DFT results

## Sr2Mg3Cd in R-3m
DFT (r2SCAN) results
calculated density: 3.31 g/cm^3
decomposition energy (negative if stable): 15 meV/atom
cohesive energy (E$_{coh}$): 1.81 eV atom⁻¹
electronic DOS g(E$_{F}$): 0.73 per eV per atom

## Pt1 Se4 Zr1 in No. 164
r²SCAN+rVV10 results
calculated density: 7.09 g/cm^3
decomposition energy (negative if stable): 4 meV/atom
cohesive energy (E$_{coh}$): 4.82 eV atom⁻¹

## calcium metaphosphate in No. 12
DFT (r2SCAN) results
calculated density: 2.42 g/cm^3
decomposition energy (negative if stable): 103 meV/atom
cohesive energy (E$_{coh}$): 5.50 eV atom⁻¹
experiment: CaP2O6 (phase not stated): density 2.82 g/cm³ (298 K)

## B1 Cl3 H4 Li4 in No. 9
DFT (r2SCAN) results
calculated density: 1.45 g/cm^3
cohesive energy (E$_{coh}$): 3.36 eV atom⁻¹

## Sr2 Zn3 in No. 63
DFT-PBEsol results
calculated density: 4.64 g/cm^3
electronic DOS g(E$_{F}$): 0.82 per eV per atom

## Ru2 Sc1 Si2 in No. 139
r²SCAN+rVV10 results
calculated density: 6.47 g/cm^3
cohesive energy (E$_{coh}$): 6.29 eV atom⁻¹
electronic DOS g(E$_{F}$): 0.48 per eV per atom

## Re1 Sb2 Zr6 in No. 189
DFT-PBEsol results
calculated density: 8.48 g/cm^3
electronic DOS g(E$_{F}$): 1.13 per eV per atom

## Cu3 Ga1 Sr4 in No. 187
DFT-PBEsol results
calculated density: 4.11 g/cm^3
electronic DOS g(E$_{F}$): 0.80 per eV per atom

## Au1 Ni1 Sr4 in No. 11
DFT (r2SCAN) results
calculated density: 4.41 g/cm^3
decomposition energy (negative if stable): 44 meV/atom
cohesive energy (E$_{coh}$): 2.81 eV atom⁻¹
electronic DOS g(E$_{F}$): 0.75 per eV per atom

## Cl1 P1 Zn2 in No. 122
DFT (r2SCAN) results
calculated density: 3.74 g/cm^3
decomposition energy (negative if stable): 19 meV/atom
cohesive energy (E$_{coh}$): 2.58 eV atom⁻¹

## Cs2LiVCl6 in Fm-3m
r²SCAN+rVV10 results
calculated density: 3.52 g/cm^3
decomposition energy (negative if stable): 23 meV/atom
cohesive energy (E$_{coh}$): 3.71 eV atom⁻¹

## Ba1 Ge2 Rh2 in No. 139
DFT (r2SCAN) results
calculated density: 7.58 g/cm^3
decomposition energy (negative if stable): -104 meV/atom
cohesive energy (E$_{coh}$): 4.96 eV atom⁻¹
electronic DOS g(E$_{F}$): 0.22 per eV per atom